{"formula": "Cu4SnPb7", "sg": "P-43m, No. 215", "xc": "r2SCAN+SOC", "theoretical E_gap [eV]": 0.00}
{"formula": "Cd3HgS3Se(0 1 0)", "sg": "Cm, No. 8", "case": "4.2 Å film", "xc": "hybrid DFT (HSE06)", "theoretical E_gap [eV]": 2.96}
{"formula": "NbW2Mo(1 1 0)", "sg": "F-43m, No. 216", "case": "9.0 Å film", "xc": "hybrid DFT (HSE06)", "theoretical E_gap [eV]": 0.00}
{"formula": "Hf3Pt2NiAl3(10-10)", "sg": "P-62m, No. 189", "case": "6.1 Å film", "xc": "hybrid DFT (HSE06)", "theoretical E_gap [eV]": 0.00}
{"formula": "CaLaS2", "case": "(110) film, about 12 Å thick ({100} on the underlying cubic axes), with Pb for the outermost Ca", "xc": "DFT (r2SCAN)", "theoretical E_gap [eV]": 0.00}
{"formula": "YFe2GeP(1 0 0)", "sg": "I4mm, No. 107", "case": "3.9 Å film", "xc": "hybrid DFT (HSE06)", "theoretical E_gap [eV]": 0.00}
{"formula": "Cu2ZnBr4", "sg": "I-42m", "xc": "DFT (LDA)", "theoretical E_gap [eV]": 1.32}
{"formula": "LaFAt2", "sg": "R3m, No. 160", "xc": "HSE12s", "theoretical E_gap [eV]": 3.10}
{"formula": "ScBiSe3", "sg": "Cm", "xc": "HISS+SOC", "theoretical E_gap [eV]": 0.72}
{"formula": "Mg3PdAu(0 0 1)", "sg": "Cmcm, No. 63", "case": "9.4 Å film", "xc": "DFT (LDA)", "theoretical E_gap [eV]": 0.00}
{"formula": "FrRbCu2Te2", "sg": "Cm", "case": "(010) surface, 4.3 Å film", "xc": "DFT (PBEsol)", "theoretical E_gap [eV]": 1.52}
{"formula": "CdZn4Se4Te", "sg": "Imm2", "case": "(010) surface, 6.2 Å film", "xc": "hybrid DFT (HSE06)", "theoretical E_gap [eV]": 1.92}
{"formula": "Fe3CuSb4Te4", "sg": "Pm", "xc": "DFT (PBEsol)", "remark": "not the ground state", "theoretical E_gap [eV]": 0.00}
{"formula": "V3Ru5(1 0 0)", "sg": "Pbam, No. 55", "case": "7.8 Å film", "xc": "hybrid DFT (HSE06)", "theoretical E_gap [eV]": 0.00}
{"formula": "IrPtSi(1 1 0)", "sg": "F-43m, No. 216", "case": "6.0 Å film", "xc": "DFT (r2SCAN)", "theoretical E_gap [eV]": 0.00}
{"formula": "RbNbO3 (rubidium niobate)", "sg": "R3m, No. 160", "xc": "hybrid DFT (HSE06)", "theoretical E_gap [eV]": 4.24}
{"formula": "Mg2SSe(1 1 0)", "sg": "I-42d, No. 122", "case": "8.2 Å film", "xc": "GAM", "theoretical E_gap [eV]": 2.78}
{"formula": "Y2ZnIn", "sg": "P4/mmm, No. 123", "xc": "LDA (VWN)", "theoretical E_gap [eV]": 0.00}
{"formula": "NiF3", "sg": "R-3", "case": "(11-20) surface, 9.6 Å film", "xc": "hybrid DFT (HSE06)", "remark": "doubtful: the result may owe much to the strain of another method's geometry", "theoretical E_gap [eV]": 1.41}
{"formula": "Al2SnI4Br2", "sg": "P1, No. 1", "xc": "r2SCAN+D3(BJ)", "theoretical E_gap [eV]": 2.50}
{"formula": "Ga5PSb4", "sg": "Imm2, No. 44", "xc": "sX-LDA", "theoretical E_gap [eV]": 0.35}
{"formula": "NbWB(1 0 0)", "sg": "Cmcm, No. 63", "case": "8.1 Å film", "xc": "hybrid DFT (HSE06)", "theoretical E_gap [eV]": 0.00}
{"formula": "Ta4Mo5(1 1 0)", "sg": "I4/mmm, No. 139", "case": "20.3 Å film", "xc": "DFT (r2SCAN)", "theoretical E_gap [eV]": 0.00}
{"formula": "In2S3", "sg": "Fddd", "case": "(010) surface, 5.4 Å film", "xc": "HISS", "theoretical E_gap [eV]": 3.72, "experiment": "bulk In2S3 (β, I41/amd): band gap = 2.0 eV (direct)"}
{"formula": "KNaCu2Te2(11-20)", "sg": "P-3m1, No. 164", "case": "8.8 Å film", "xc": "HISS", "theoretical E_gap [eV]": 2.83}
{"formula": "FeCo2(10-10)", "sg": "P-3m1, No. 164", "case": "10.2 Å film", "xc": "hybrid DFT (HSE06)", "theoretical E_gap [eV]": 0.00}
{"formula": "AuInSb(1 1 0)", "sg": "F-43m, No. 216", "case": "7.1 Å film", "xc": "hybrid DFT (HSE06)", "theoretical E_gap [eV]": 0.00}
{"formula": "Ag3PTe4(1 0 0)", "sg": "Pmn21, No. 31", "case": "4.3 Å film", "xc": "DFT (r2SCAN)", "theoretical E_gap [eV]": 0.64}
{"formula": "Pb2CdTe3", "sg": "P-3m1, No. 164", "xc": "N12-SX", "theoretical E_gap [eV]": 0.51}
{"formula": "RbSnCl2I(1 1 0)", "sg": "P-1, No. 2", "case": "4.6 Å film", "xc": "DFT (r2SCAN)", "theoretical E_gap [eV]": 4.11}
{"formula": "NaMnCl3 (sodium manganese trichloride)", "sg": "R-3, No. 148", "case": "(10-11) facet, 10.8 Å film", "xc": "hybrid DFT (HSE06)", "theoretical E_gap [eV]": 4.88}
{"formula": "TaNbW2(1 1 0)", "sg": "Fm-3m, No. 225", "case": "4.5 Å film", "xc": "HISS", "theoretical E_gap [eV]": 0.00}